Simulation summary

Within HSE06, rhombohedral Sr$_2$Cu$_2$Al (R$\bar{3}$m) ((0001) in-plane biaxial strain of +2.4%, no out-of-plane cell relaxation) is found to have an electronic density of states near the Fermi level (within about 0.2 eV) of 0.521 states/eV per atom. Within PET-OMat-S (machine-learned potential), trigonal Ni$_2$Au$_4$Cu$_3$Sn$_3$ (P3m1) is found to have a lowest ω$_{opt}$(Γ) (< 0 if imaginary) of 21.61 cm^-1.